Simulation summary

We ran PET-OMat-S (machine-learned potential) on neutral interstitial Rh in rhombohedral RhLiNa$_2$Cl$_6$ (R3, #146) (30-atom supercell, referenced to the pure elements) and found that its defect formation energy is 2.75 eV.

We ran LDA on the neutral Te vacancy (site 6 of 7) in rhombohedral Zn$_4$Cd$_3$Te$_7$ (R3m, #160) (42-atom supercell, referenced to the pure elements) (remark: doubtful: it includes the strain energy of another functional's geometry) and found that its defect formation energy is 2.89 eV.

When a neutral Ca vacancy (next to 3 Ca, 12 Ni and 1 Y) in Ca3YNi8 (Cm) (36-atom cell, from the pure elements) is calculated with HSE (remark: doubtful: it includes the strain energy of another functional's geometry), the defect formation energy is 0.24 eV.

We ran LDA on the neutral Se vacancy (site 6 of 7) in trigonal ordered In$_{0.25}$Ga$_{0.75}$Se$_{0.875}$S$_{0.125}$ (P3m1, #156) (48-atom supercell, referenced to the pure elements) (remark: doubtful: it includes the strain energy of another functional's geometry) and found that its defect formation energy is 3.04 eV.

When a neutral Se vacancy (3-fold site) in Sb3Se4 (R-3m) (49-atom cell, Se-rich) is calculated with TM (remark: doubtful: it includes the strain energy of another functional's geometry), the defect formation energy is 1.01 eV.

We ran TM on a neutral Mg interstitial in MgPb2SnTe4 (P2/m) (32-atom cell, from the pure elements) (remark: doubtful: it includes the strain energy of another functional's geometry) and found that its defect formation energy is 0.77 eV.

When a neutral Te-on-Sc antisite in rhombohedral Sc$_2$SbTe (R$\bar{3}$m, #166) (28-atom supercell, referenced to the pure elements) is calculated with OFR2 (remark: doubtful: it includes the strain energy of another functional's geometry), the defect formation energy is 2.86 eV.

When a neutral Zr-on-Hf antisite (next to 6 N) in monoclinic Zr$_3$Hf$_2$C$_2$N$_3$ (Cm, #8) (30-atom supercell, referenced to the pure elements) is calculated with r²SCAN+SOC (remark: doubtful: it includes the strain energy of another functional's geometry), the defect formation energy is -0.12 eV.